Compound & Symmetry & Case & Method & Remark & Result \\
\hline
TiN & Fm-3m, No. 225 & in tension along [211], other stresses relaxed & r2SCAN & - & ε_trans along [01-1] at ε_axial = +15% -2.5 %; ε_trans along [01-1] at ε_axial = +17.5% -2.9 %; ε_trans along [01-1] at ε_axial = +20% -3.3 % \\
bimolecular gas-phase addition step SiH4 + MoO2I2 → MoH(O)(SiH3O)I2 & - & - & transition-state theory with Eckart tunneling on ωB97M-V//ωB97X-D3(BJ) & not checked against measurements; may be far slower at low pressure & log10 per-collision reaction probability (HPL, 100 °C) -16.2; log10 per-collision reaction probability (HPL, 200 °C) -13.7; log10 per-collision reaction probability (HPL, 300 °C) -12.0; log10 per-collision reaction probability (HPL, 400 °C) -10.8 \\
monoclinic HfO2 & P21/c, No. 14 & point defect Co_i, net spin 1 μB at charge 0 and 0 μB at charge -1 & HSE06 & a lower electronic state was found; the host also self-traps holes; such energies were too low in their lab check & vertical photoluminescence energy for hole capture at charge -1 4.18 eV \\
substitutional hafnium impurity on a host site 0.7 Å below the stepped (321) face of molybdenum & - & - & RPBE on rescaled rev-vdW-DF2 geometries & the same calculation in rev-vdW-DF2 missed its lab check on pure metals & substitution energy of Hf for Mo relative to bulk Hf and bulk Mo -0.90 eV; segregation energy relative to the equivalent site 4.0 Å below the surface (negative if this site is favored) -0.53 eV \\
the reaction RhCl(CO)2* → RhCl(CO)* + CO* on Rh(111) & - & - & harmonic transition-state theory on r2SCAN+rVV10//rev-vdW-DF2 & the same calculation in rev-vdW-DF2 missed its lab check on barriers; the slab's lower magnetic state isn't used & base-10 logarithm of the forward reaction rate constant in s⁻¹ at 200 °C 9.8; base-10 logarithm of the forward reaction rate constant in s⁻¹ at 300 °C 10.4; base-10 logarithm of the forward reaction rate constant in s⁻¹ at 400 °C 10.8; base-10 logarithm of the per-site reverse rate constant in s⁻¹ at 300 °C and unit coverages 7.2; log10 of the probability of reaction per surface impingement from the gas at 300 °C 0.0 \\
amorphous InGaZnO4 generated with a cooling rate of 3 K/ps & - & O atom (bonded to 2 Ga and 1 Zn; 2.41 Å from the defect) at an O vacancy (charge +2; the missing O was bonded to 2 Ga and 1 Zn; nearest metals Ga at 1.9 Å, Ga at 2.0 Å, Zn at 2.7 Å, Zn at 2.8 Å and Zn at 3.2 Å) & r2SCAN & such values missed their lab check; a learned potential made the glass & ¹⁷O quadrupole coupling constant (C_Q) 6.05 MHz; EFG tensor asymmetry 0.62 \\
PtSrAs & P63/mmc, No. 194 & r2SCAN structure & PBEsol & - & (ρ₀λ)_a, constant mean free path 10.6 ×10⁻¹⁶ Ω m²; c-axis ρ₀λ figure of merit in the constant-mean-free-path approximation 72.3 ×10⁻¹⁶ Ω m²; resistivity times electron mean free path (same λ for all states, from the directional mean of the conductivity) 14.9 ×10⁻¹⁶ Ω m² \\
the Σ73 (661)[1-10] symmetric tilt grain boundary in fcc Al & - & - & r2SCAN & this method missed its lab check & γGB 0.481 J/m2; excess volume per unit interface area 0.34 Å \\
diamond cubic Si & Fd-3m, No. 227 & point defect Cu_Si, charge +1, spin 1, about C3v symmetry, nucleus: Si with 3 Si at 2.34 to 2.38 Å and 1 Cu at 2.35 Å, 2.35 Å from the atom with the most spin, mean of 3 alike & DD-PBE0 on HSE06 geometries & the ground state is unsure; the isotropic part lacks core polarization & A_iso(²⁹Si) -41.9 MHz; b(²⁹Si) (A∥ = a + 2b) -13.7 MHz \\
gas-phase DEA reaction CHI + e⁻ → CI + H⁻ & - & - & CCSD(T)//ωB97X-D3(BJ) & not checked against measurements; a ground state's spin is unsure; spin-contaminated & Eth (thermochemical, 0 K) 2.69 eV \\
zinc-blende ZnSe & - & point defect B_i & DD-RSH-CAM & - & shortest B–Se separation, defect charge +3 1.96 Å; shortest B–Zn separation, defect charge +1 1.95 Å; shortest B–Se separation, defect charge 0 1.85 Å; shortest B–Se separation, defect charge -1 1.93 Å \\
threefold-coordinated Si atom with one dangling bond and three C neighbours, near the interface between Al2O3 and 4H-SiC(0001) & - & 0.8 Å into the 4H-SiC from interface 1, the Si face, (0001), of 4H-SiC against Al2O3, total charge +1, reaction: Si-H + H in a bond of the channel → bare Si + H2 & r2SCAN & one path at one site in one model; an end point may not be fully relaxed; the path dips below its end; the same calculation in HSE06 missed its lab check & energy of the final state relative to the neutral dangling bond alone, H2 in the gas and a hole at the valence edge of 4H-SiC -1.28 eV \\
oxygen vacancy near the a-Al2O3/a-In3GaZn2O8 interface & - & 1.3 Å into the amorphous In3GaZn2O8 from interface 1 & TASK & one site in one model; the glass itself may hold the carrier; a nearby site is lower; a lower state of another sort isn't counted; a lower structure may be missing; the same calculation in HSE06 missed its lab check & ε(+2/0) − E_VBM, a-In3GaZn2O8 1.92 eV \\
the reaction TaI* → Ta* + I* on Al-terminated Al3Ta(110) & - & - & optB88-vdW//rev-vdW-DF2 & this method puts whole depositions too far uphill & energy change of the surface reaction, each species adsorbed on its own 0.66 eV \\
a-Si2N2O with NH2, OH and NH surface densities of 1.7, 3.4 and 3.4 nm⁻² & - & reaction N-H* + MoF6 → N-MoF5* + HF, 1.18 nm² cell & HSE06-D3(BJ)//r2SCAN+rVV10 & not checked against measurements; its edge-sharing tetrahedra may be unusually reactive; one patch of a glass that a learned potential made; other bonds change too; the slab has a lower form & reaction energy from the separated reactants to the separated products -0.18 eV \\
pre-reactive complex for the protonolysis reaction RuCl4 + CH3OH → Ru(CH3O)Cl3 + HCl in the gas phase & - & singlet & ωB97X-D3(BJ) & a ground state's spin is unsure & ΔS(298 K, 1 bar) relative to separated reactants -149.0 J/(mol K) \\
amorphous TiO2 surface bearing 4.1 OH groups per nm² & - & reaction O-H* + MoO2Cl2 → O-MoO2Cl* + HCl at a full inhibitor layer of butylphosphonic acid (bound by BuPO3H2 + OH* → PC4H10O3* + H2O; 3.4 per nm²), 1.46 nm² cell & r2SCAN+rVV10 & an unconfirmed saddle; one patch of a glass that a learned potential made & transition-state H–Cl distance (reacting atoms) 1.39 Å; transition-state Mo–O distance (reacting atoms) 2.19 Å; transition-state O–H distance (reacting atoms) 1.59 Å; transition-state Mo–Cl distance (reacting atoms) 3.11 Å \\
amorphous In-Ga-Zn oxide (In:Ga:Zn = 3:1:1) & - & In atom (with a share of the trapped electrons; neighbours O at 2.12, 2.16, 2.33 and 2.39 Å; nearest metal Ga at 2.64 Å; 2.3 Å from the defect) at an O vacancy holding one H (charge -1; as H on metal; the missing O was bonded to 2 In and 2 Zn; nearest metals Zn at 2.0 Å, In at 2.3 Å, In at 2.4 Å, Ga at 2.5 Å and Zn at 2.6 Å) & r2SCAN & a learned potential made the glass; it may ionize in a larger cell; metals trap two of the electrons, and in HSE06 such forms are almost never as stable as charge +1 & Δns in the atomic sphere relative to the same atom without the defect 0.17 \\
Ta(110) + 0.8 F nm⁻² (terrace) & - & etch step *TaOF2 + *F → TaOF3(g) (the Ta is an adatom, and takes F from the terrace), 1.23 nm² cell & r2SCAN+rVV10 & - & ΔE_ZPE for the reaction to the separated products -0.01 eV \\
4H-SiC & - & point defect O_i, 4H polytype, charge -2 & r2SCAN & - & d(O–Si) to the closest Si atom 1.77 Å; bond-stretching force constant k between O and its nearest Si neighbor 7.5 eV/Å²; distance from O to each of its 2nd to 4th closest Si neighbours 1.79 Å; O–Si stretching force constant for the 2nd to 4th nearest Si atoms 5.5 eV/Å²; nearest-neighbor O–C distance (3 C atoms) 2.31 Å; radial force constant kr between O and each of its 3 nearest C neighbours 9.0 eV/Å² \\
TiSi2(001) (Strukturbericht C54, clean surface) & - & surface Ti atom (bonded to H and 8 Si; level with the adsorbate-free surface's top heavy atom) beside reacted HBr (split into Br (on Ti) and H (on Si and Ti)), coverage 0.64 per nm² & PBEsol ΔSCF on r2SCAN+rVV10 geometries & its lab check passed, but had no case like this; the thin slab distorts; the surface is metastable, as it has a lower form; its calibration, in a metal, may not carry over; other products may be lower & Fermi-referenced Ti 2p3/2 XPS binding energy calibrated to a single measured peak 453.83 eV \\
clean W(110) & - & reaction HfI4 → HfI3* + I* at a full inhibitor layer of pyridine (bound by pyridine → C5H4N* + ½ H2; 4.7 per nm²), less one molecule per cell,, 1.48 nm² cell & rev-vdW-DF2//r2SCAN+rVV10 & not checked against measurements; the inhibitors move aside, over an unknown barrier; the top may be a constrained point on the way into the layer & apparent barrier (transition state vs. separated reactants) -0.76 eV; TS energy on the inhibited surface relative to that on the uninhibited surface, each at its best site 3.94 eV \\
reaction Ru(CH2)Cp(CO)2* → RuCp(CO)2* + CH2* on Ru(0001) & - & - & harmonic transition-state theory on optB88-vdW//rev-vdW-DF2 & the same calculation in rev-vdW-DF2 missed its lab check on barriers & base-10 logarithm of the forward reaction rate constant in s⁻¹ at 200 °C 12.6; base-10 logarithm of the forward reaction rate constant in s⁻¹ at 300 °C 12.7; base-10 logarithm of the forward reaction rate constant in s⁻¹ at 400 °C 12.7; base-10 logarithm of the per-site reverse rate constant in s⁻¹ at 300 °C and unit coverages 5.2 \\
the gas-phase dissociative electron attachment e⁻ + AlMe2(dmae) → AlMe2⁻ + dmae & - & dmae: 2-dimethylaminoethoxo & ωB97M-V//ωB97X-D3(BJ) & not checked against measurements & Eth (thermochemical, 0 K) 5.03 eV \\